Computed values

r²SCAN ΔSCF on HSE06 geometries predicts that a C atom (bonded to 3 Si at 1.87 to 1.90 Å and 1 Al at 1.99 Å; 3.0 Å from the defect's centre; 0.8 Å into the 4H-SiC from the interface at the C face (000-1) of 4H-SiC) at a C dangling bond (backed by three Si) (charge 0; spin moment 1 μB; 1.1 Å into the 4H-SiC from the interface at the C face (000-1) of 4H-SiC) in a stack of Al2O3/4H-SiC(0001) stack (remark: atoms' shifts narrowly missed their lab check; one small model of the interface; the mean of any spin-split line) has a defect-induced shift in the C 1s binding energy of the same atom of -0.02 eV.